{"compound": "ScLuO3", "space_group": "R-3c", "method": "PBEsol", "lowest optical phonon at the zone centre (negative if imaginary) [cm⁻¹]": -250.3}
{"compound": "C22H24O4", "space_group": "P-1", "method": "r2SCAN+D3(BJ)", "lowest optical phonon at the zone centre (negative if imaginary) [cm⁻¹]": 11.41}
{"compound": "UIrSi2", "space_group": "#71", "method": "PET-OMat-S (machine-learned potential)", "lowest optical phonon at the zone centre (negative if imaginary) [cm⁻¹]": 36.09}
{"compound": "Ba4Pt", "space_group": "#221", "method": "HISS", "lowest optical phonon at the zone centre (negative if imaginary) [cm⁻¹]": 43.90}